DFT results

amorphous In-Ga-Zn-O (In:Ga:Zn = 2:1:1), O atom (bonded to 2 In, 1 Ga and 1 Zn; to 2 In and 1 Ga without the defect; 3.02 Å from the defect) at interstitial H (charge +1; as a hydroxyl; nearest metals Zn at 2.3 Å, Zn at 2.3 Å, In at 2.6 Å, Ga at 2.8 Å and In at 3.0 Å) by r2SCAN meta-GGA (remark: such values missed their lab check; a learned potential made the glass) => ¹⁷O quadrupole coupling C_Q (eQV_zz/h) 3.25 MHz, EFG tensor asymmetry 0.23
amorphous InGaZnO4, O atom (neighbours Ga at 1.91 Å (which has 5 O), Zn at 2.01 Å (4 O), In at 2.17 Å (5 O), In at 2.21 Å (5 O); 2.6 Å from the defect) at an O vacancy (charge +2; the missing O was bonded to 2 In, 1 Ga and 1 Zn; nearest metals In at 2.3 Å, Zn at 2.4 Å, In at 2.5 Å, Ga at 2.8 Å and Zn at 3.3 Å) by r2SCAN meta-GGA (remark: such values missed their lab check; a learned potential made the glass) => ¹⁷O quadrupole coupling C_Q (eQV_zz/h) 2.59 MHz, EFG tensor asymmetry 0.17
amorphous indium gallium oxide with an atomic In:Ga ratio of 3:1, O atom (bonded to 2 In and 1 Ga; 3.16 Å from the defect) at an O vacancy holding two H (charge +2; as one H on metal and a hydroxyl; the missing O was bonded to 3 In; nearest metals In at 1.8 Å, In at 2.2 Å, In at 2.3 Å, In at 3.7 Å and In at 3.7 Å) by HSE06 on r2SCAN geometries (remark: such values missed their lab check; a learned potential made the glass) => ¹⁷O quadrupole coupling C_Q (eQV_zz/h) 5.27 MHz
amorphous In-Ga-Zn-O (In:Ga:Zn = 10:1:1), O atom (bonded to 2 In and 1 Ga; 3.23 Å from the defect) at an O vacancy (charge 0; the missing O was bonded to 2 In and 1 Ga; nearest metals Ga at 1.8 Å, In at 2.1 Å, In at 2.6 Å, In at 3.1 Å and In at 3.2 Å) by LAK on r2SCAN geometries (remark: such values missed their lab check; a learned potential made the glass; it may ionize in a larger cell) => ¹⁷O quadrupole coupling C_Q (eQV_zz/h) 3.84 MHz
amorphous In-Ga-Zn oxide (In:Ga:Zn = 5:1:3), O atom (bonded to 2 In and 2 Zn; 2.83 Å from the defect) at an O vacancy (charge 0; the missing O was bonded to 3 In and 1 Ga; nearest metals In at 2.0 Å, In at 2.1 Å, In at 2.3 Å, Ga at 2.6 Å and In at 3.5 Å) by LAK on r2SCAN geometries (remark: such values missed their lab check; a learned potential made the glass; it may ionize in a larger cell) => ¹⁷O quadrupole coupling C_Q (eQV_zz/h) 1.56 MHz
amorphous In-Ga-Zn-O (In:Ga:Zn = 1:3:2), O atom (bonded to 1 In, 1 Ga and 1 Zn; 3.83 Å from the defect) at interstitial H (charge +1; as a hydroxyl; nearest metals Ga at 2.4 Å, In at 2.7 Å, In at 2.7 Å, Ga at 3.0 Å and Zn at 3.3 Å) by HSE06 on r2SCAN geometries (remark: such values missed their lab check; a learned potential made the glass; the sign means little, as η is near 1) => ¹⁷O quadrupole coupling C_Q (eQV_zz/h) -4.57 MHz
amorphous In-Ga-Zn-O (In:Ga:Zn = 1:4:1), O atom (bonded to 2 Ga and 1 Zn; 3.54 Å from the defect) at an O vacancy (charge +2; the missing O was bonded to 2 In and 1 Ga; nearest metals Ga at 2.2 Å, In at 2.5 Å, In at 2.6 Å, Ga at 3.1 Å and In at 3.4 Å) by r2SCAN meta-GGA (remark: such values missed their lab check; a learned potential made the glass) => ¹⁷O quadrupole coupling C_Q (eQV_zz/h) 4.97 MHz, EFG tensor asymmetry 0.31
amorphous In-Ga-Zn-O (In:Ga:Zn = 2:1:2), O atom (bonded to 2 In and 1 Ga; 3.20 Å from the defect) at interstitial H (charge -1; as a hydroxyl; nearest metals Zn at 2.6 Å, In at 2.7 Å, In at 2.7 Å, In at 2.8 Å and Zn at 3.0 Å) by HSE06 on r2SCAN geometries (remark: such values missed their lab check; a learned potential made the glass; metals trap two of the electrons, and in HSE06 such forms are almost never as stable as charge +1; includes a lasting rearrangement of the glass) => ¹⁷O quadrupole coupling C_Q (eQV_zz/h) 5.57 MHz
amorphous In-Zn oxide (In:Zn = 1:3), O atom (bonded to 1 In and 3 Zn at 2.04 to 2.12 Å), defect-free, quenched sample 3 by r2SCAN meta-GGA (remark: such values missed their lab check; a learned potential made the glass) => ¹⁷O quadrupole coupling C_Q (eQV_zz/h) -2.32 MHz, EFG tensor asymmetry 0.32
a-In2O3, O atom (bonded to 4 In at 2.10 to 2.38 Å), quenched sample no. 2, free of defects by LAK on r2SCAN geometries (remark: such values missed their lab check; a learned potential made the glass; the sign means little, as η is near 1) => ¹⁷O quadrupole coupling C_Q (eQV_zz/h) -2.15 MHz
amorphous indium zinc oxide with an atomic In:Zn ratio of 5:1, O atom (bonded to 3 In and 1 Zn; 2.99 Å from the defect) at an O vacancy holding two H (charge +2; as one H on metal and a hydroxyl; the missing O was bonded to 4 In and 1 Zn; nearest metals Zn at 2.0 Å, In at 2.3 Å, In at 2.6 Å, In at 2.7 Å and In at 2.8 Å) by r2SCAN meta-GGA (remark: such values missed their lab check; a learned potential made the glass; the sign means little, as η is near 1) => ¹⁷O quadrupole coupling C_Q (eQV_zz/h) -1.89 MHz, EFG tensor asymmetry 0.99
amorphous In-Ga-Zn oxide (In:Ga:Zn = 1:1:2), O atom (bonded to 3 In and 1 Zn at 2.02 to 2.17 Å), defect-free, quenched sample 2 by LAK on r2SCAN geometries (remark: such values missed their lab check; a learned potential made the glass) => ¹⁷O quadrupole coupling C_Q (eQV_zz/h) -0.89 MHz
amorphous In-Ga-Zn-O (In:Ga:Zn = 3:1:2), O atom (bonded to 1 In, 1 Ga and 1 Zn at 1.86 to 2.18 Å), quenched sample no. 6, free of defects by LAK on r2SCAN geometries (remark: such values missed their lab check; a learned potential made the glass) => ¹⁷O quadrupole coupling C_Q (eQV_zz/h) 3.32 MHz
amorphous indium zinc oxide with an atomic In:Zn ratio of 1:1, O atom (bonded to 2 In and 1 Zn; 3.18 Å from the defect) at interstitial H (charge -1; as H on metal; nearest metals In at 1.8 Å, Zn at 2.3 Å, Zn at 2.7 Å, Zn at 2.9 Å and Zn at 3.0 Å) by LAK on r2SCAN geometries (remark: such values missed their lab check; a learned potential made the glass; usually not the lowest form at this charge; includes a lasting rearrangement of the glass) => ¹⁷O quadrupole coupling C_Q (eQV_zz/h) 3.23 MHz
amorphous indium gallium oxide with an atomic In:Ga ratio of 1:1, O atom (bonded to 4 In at 2.07 to 2.36 Å), quenched sample no. 4, free of defects by r2SCAN meta-GGA (remark: such values missed their lab check; a learned potential made the glass) => ¹⁷O quadrupole coupling C_Q (eQV_zz/h) -3.30 MHz, EFG tensor asymmetry 0.33
amorphous gallium zinc oxide with an atomic Ga:Zn ratio of 1:1, O atom (bonded to 2 Ga and 1 Zn at 1.85 to 2.10 Å), quenched sample no. 2, free of defects by r2SCAN meta-GGA (remark: such values missed their lab check; a learned potential made the glass) => ¹⁷O quadrupole coupling C_Q (eQV_zz/h) 5.33 MHz, EFG tensor asymmetry 0.50
amorphous indium zinc oxide with an atomic In:Zn ratio of 2:1, O atom (bonded to 3 In and 1 Zn at 1.99 to 2.37 Å), quenched sample no. 1, free of defects by r2SCAN with semicore states (remark: such values missed their lab check; a learned potential made the glass) => ¹⁷O quadrupole coupling C_Q (eQV_zz/h) -1.75 MHz
amorphous In-Ga-Zn oxide (In:Ga:Zn = 2:3:1), O atom (bonded to 2 In and 1 Ga; 3.56 Å from the defect) at interstitial H (charge +1; as a hydroxyl; nearest metals Ga at 2.6 Å, In at 2.6 Å, Ga at 2.7 Å, In at 2.8 Å and In at 3.0 Å) by LAK on r2SCAN geometries (remark: such values missed their lab check; a learned potential made the glass) => ¹⁷O quadrupole coupling C_Q (eQV_zz/h) 4.82 MHz
amorphous In-Ga-Zn-O (In:Ga:Zn = 2:2:1), O atom (bonded to 1 In and 2 Ga; 2.51 Å from the defect) at interstitial H (charge -1; as H on metal; nearest metals In at 1.8 Å, Ga at 2.7 Å, In at 2.9 Å, Ga at 3.3 Å and Ga at 3.7 Å) by LAK on r2SCAN geometries (remark: such values missed their lab check; a learned potential made the glass; usually not the lowest form at this charge; includes a lasting rearrangement of the glass) => ¹⁷O quadrupole coupling C_Q (eQV_zz/h) 4.71 MHz
amorphous In-Ga-Zn oxide (In:Ga:Zn = 1:1:4), O atom (bonded to 1 Ga and 2 Zn; to 1 Ga and 3 Zn without the defect; 3.91 Å from the defect) at an O vacancy (charge 0; the missing O was bonded to 2 In and 2 Zn; nearest metals In at 1.8 Å, In at 2.2 Å, Zn at 2.4 Å, Zn at 3.0 Å and Zn at 3.4 Å) by r2SCAN meta-GGA (remark: such values missed their lab check; a learned potential made the glass; it may ionize in a larger cell) => ¹⁷O quadrupole coupling C_Q (eQV_zz/h) -4.07 MHz, EFG tensor asymmetry 0.75
amorphous In-Ga-Zn oxide (In:Ga:Zn = 4:2:3), O atom (bonded to 2 In and 2 Zn at 1.90 to 2.35 Å), defect-free, quenched sample 5 by LAK on r2SCAN geometries (remark: such values missed their lab check; a learned potential made the glass) => ¹⁷O quadrupole coupling C_Q (eQV_zz/h) 1.12 MHz
amorphous In-Ga-Zn-O (In:Ga:Zn = 4:1:1), O atom (bonded to 2 In, 1 Ga and 1 Zn; 3.25 Å from the defect) at interstitial H (charge +1; as a hydroxyl; nearest metals Ga at 2.4 Å, In at 2.6 Å, In at 2.6 Å, In at 2.9 Å and Ga at 3.2 Å) by HSE06 on r2SCAN geometries (remark: such values missed their lab check; a learned potential made the glass) => ¹⁷O quadrupole coupling C_Q (eQV_zz/h) -2.24 MHz
amorphous gallium zinc oxide with an atomic Ga:Zn ratio of 5:1, O atom (bonded to 3 Ga; 3.67 Å from the defect) at interstitial H (charge +1; as a hydroxyl; nearest metals Ga at 2.4 Å, Ga at 2.6 Å, Ga at 2.6 Å, Ga at 2.8 Å and Ga at 3.4 Å) by HSE06 on r2SCAN geometries (remark: such values missed their lab check; a learned potential made the glass; includes a lasting rearrangement of the glass) => ¹⁷O quadrupole coupling C_Q (eQV_zz/h) 5.86 MHz
amorphous Ga2O3, O atom (bonded to 3 Ga at 1.90 to 1.95 Å), defect-free, quenched sample 3 by r2SCAN meta-GGA (remark: such values missed their lab check; a learned potential made the glass) => ¹⁷O quadrupole coupling C_Q (eQV_zz/h) 5.69 MHz, EFG tensor asymmetry 0.68
amorphous In-Ga oxide (In:Ga = 2:1), O atom (bonded to 4 In; 3.80 Å from the defect) at interstitial H (charge -1; as a hydroxyl; nearest metals Ga at 2.4 Å, In at 2.6 Å, In at 2.6 Å, Ga at 2.8 Å and In at 2.9 Å) by HSE06 on r2SCAN geometries (remark: such values missed their lab check; a learned potential made the glass; metals trap two of the electrons, and in HSE06 such forms are almost never as stable as charge +1) => ¹⁷O quadrupole coupling C_Q (eQV_zz/h) 1.93 MHz
amorphous indium gallium oxide with an atomic In:Ga ratio of 1:2, O atom (bonded to 3 Ga; 3.58 Å from the defect) at an O vacancy holding one H (charge -1; as H on metal; the missing O was bonded to 4 Ga; nearest metals Ga at 1.7 Å, Ga at 2.0 Å, Ga at 2.2 Å, Ga at 2.2 Å and Ga at 3.3 Å) by LAK on r2SCAN geometries (remark: such values missed their lab check; a learned potential made the glass; it may ionize in a larger cell; metals trap two of the electrons, and in HSE06 such forms are almost never as stable as charge +1) => ¹⁷O quadrupole coupling C_Q (eQV_zz/h) 5.73 MHz